Calculated properties

DFT-r2SCAN gives Ni$_{2}$GeSi (Pmc2$_{1}$, orthorhombic) (uniaxial strain ε = -2.4% along [100]) a density of states at the Fermi level of 0.292 states/eV per atom.

AM05 predicts that NiZnGa$_{2}$ (P$\bar{3}$m1, trigonal) (at 4 GPa) has a density of states at the Fermi level of 0.471 states/eV per atom and an average electron speed at the Fermi level of 8.377 10⁵ m/s.

rev-vdW-DF2 predicts that TiWAl (P$\bar{6}$m2, hexagonal) has a density of states at the Fermi level of 0.443 states/eV per atom and an average electron speed at the Fermi level of 5.032 10⁵ m/s.

DFT (LDA) gives Ti$_{3}$NiSi$_{4}$ (Pm, monoclinic) (at 7.5 GPa) a density of states at the Fermi level of 0.488 states/eV per atom.